Simulation summary

Ge₂MgO₃ (space group C2/m) / DFT (r2SCAN) / ΔH_f -1.63 eV atom⁻¹
F₆KMnV (space group P312) / DFT (PBEsol) / ΔH_f -2.65 eV atom⁻¹
SmNbO₄ (samarium niobate) (space group C2/c) / DFT (PBEsol) / ΔH_f -3.03 eV atom⁻¹
CaGa₂Sr (space group Amm2) / DFT (r2SCAN) (remark: doubtful: it includes the strain energy of another functional's geometry) / ΔH_f -0.47 eV atom⁻¹
LaRh₉Sc₂ (space group C2/m) / PET-OMAD-S (machine-learned potential) / ΔH_f -0.44 eV atom⁻¹
Al₆As₆GaIn₃Sb₄ (space group C2) / PET-OMat-S+D3(BJ) (machine-learned potential) / ΔH_f -0.17 eV atom⁻¹
BiK₂Na (space group P6₃/mmc) / DFT-LDA (remark: doubtful: it includes the strain energy of another functional's geometry) / ΔH_f -0.44 eV atom⁻¹
Se₃Sn₂Te (space group Pmn2₁) / BEEF-vdW / ΔH_f -0.26 eV atom⁻¹
Mg₄SSe₂Te₂Zn (space group P1) / PBEsol+D3(BJ) (remark: doubtful: it includes the strain energy of another functional's geometry) / ΔH_f -0.93 eV atom⁻¹
Ir₆MnTi₅ (space group P2/m) / DFT (PBEsol) (remark: not the ground state) / ΔH_f -0.76 eV atom⁻¹
Ba₄Bi₅Pb₂ (space group P2/m) / r²SCAN+rVV10+SOC (remark: doubtful: it includes the strain energy of another functional's geometry) / ΔH_f -0.82 eV atom⁻¹
AlPt₅ (space group Cmmm) / DFT-LDA (remark: doubtful: it includes the strain energy of another functional's geometry) / ΔH_f -0.47 eV atom⁻¹
Ge₃O₉PbSi (space group P6̄c2) / MACE-MPA-0 (machine-learned potential) / ΔH_f -1.93 eV atom⁻¹
Ag₆CsNa₄P₄Rb (space group P2/m) / DFT (PBEsol) / ΔH_f -0.29 eV atom⁻¹
Hf₂S₅SeTi (space group Cm), isolated sheet, 1-layer slab / r²SCAN+D3(BJ) / ΔH_f -1.65 eV atom⁻¹
Al₆C₅NTi₁₂ (space group P3̄1m) / PET-OMat-S (machine-learned potential) / ΔH_f -0.82 eV atom⁻¹
CeMg₄NdSi₄ (space group I4/mmm) / SevenNet-0 (machine-learned potential) / ΔH_f -0.45 eV atom⁻¹
Se₃Te₃W₂ (space group P1̄) / r²SCAN+rVV10 / ΔH_f -0.10 eV atom⁻¹
Cu₂Ga₂SeTe₃ (space group Cm) / BLYP+D3 (remark: doubtful: it includes the strain energy of another functional's geometry) / ΔH_f -0.29 eV atom⁻¹
HfSSe₃Te₂Zr₂ (space group Cm) / rev-vdW-DF2 / ΔH_f -1.24 eV atom⁻¹
Ag₃Al₃Cu₂ (space group P3m1) / PET-MAD-S 1.6 (machine-learned potential) / ΔH_f 0.02 eV atom⁻¹
C₂HfS₂Sc₃ (space group P3m1) / hybrid DFT (HSE06) (remark: doubtful: it includes the strain energy of another functional's geometry) / ΔH_f -1.53 eV atom⁻¹
Li2SnS3 (space group Cc) / hybrid DFT (HSE06) / ΔH_f -0.99 eV atom⁻¹
Cu₄Pd₄Pt (space group I4/mmm) / DFT-LDA (remark: doubtful: it includes the strain energy of another functional's geometry) / ΔH_f -0.04 eV atom⁻¹
YSc2Al (space group P4mm) / PET-OMat-S (machine-learned potential) / ΔH_f -0.20 eV atom⁻¹
GaNi₂Sc₃ (space group P4/mmm) / DFT-LDA (remark: doubtful: it includes the strain energy of another functional's geometry) / ΔH_f -0.55 eV atom⁻¹
Au₃Y (space group Pmmn) / optPBE-vdW / ΔH_f -0.77 eV atom⁻¹
AlHfRh (space group Pnma) / PET-OMAD-S (machine-learned potential) / ΔH_f -0.84 eV atom⁻¹
AgLi₂PSe₄ (space group I4̄2m) / hybrid DFT (HSE06) / ΔH_f -0.66 eV atom⁻¹
Hf₂O (space group Pnnm) / SevenNet-l3i5 (machine-learned potential) / ΔH_f -1.71 eV atom⁻¹
C₂GeTi₄Zn (space group P6̄m2) / DFT-LDA (remark: doubtful: it includes the strain energy of another functional's geometry) / ΔH_f -0.75 eV atom⁻¹
VIn2Ga2 (space group Fmmm) / DFT (r2SCAN) / ΔH_f -0.05 eV atom⁻¹